Simulation summary

When tetragonal IrNiSi<sub>2</sub> (iridium nickel silicide) in P4mm, No. 99 is calculated with RPBE, the volume is 13.2 Å³ per atom.
We ran rev-vdW-DF2 on NbW2MoS5Te3 in Pm (-3% biaxial strain in the (001) plane) and found that its calculated band gap is 0.00 eV.
We ran DFT-PBE on tetragonal SrAl<sub>2</sub>NbO<sub>6</sub> (strontium aluminum niobium oxide) in I-42m, No. 121 (remark: doubtful: it includes the strain energy of another functional's geometry) and found that its formation energy is -2.63 eV per atom.
When orthorhombic Sc<sub>2</sub>InN<sub>3</sub> (scandium indium nitride) in Immm, No. 71 is calculated with DFT-r2SCAN, the calculated band gap is 1.56 eV.